Computed values

We ran r²SCAN on Li2NaAuO [P4/mmm] and found that its Tr(κL)/3 at 300 K is 3.102 W m-1 K-1, its κph(300 K) perpendicular to the c axis is 3.502 W m-1 K-1, its κph ∥ c at 300 K is 2.302 W m-1 K-1 and its orientation-averaged phonon thermal conductivity at 300 K for isotopically pure material is 3.132 W m-1 K-1.